Computed values

Calculations on NaBaSr3Ta3O12 [R-3m, rhombohedral] with B3PW91 (remark: doubtful: it includes the strain energy of another functional's geometry) yield a mixing energy relative to NaBa4Ta3O12 and NaSr4Ta3O12 in the Im-3m structure of 1.321 meV/atom.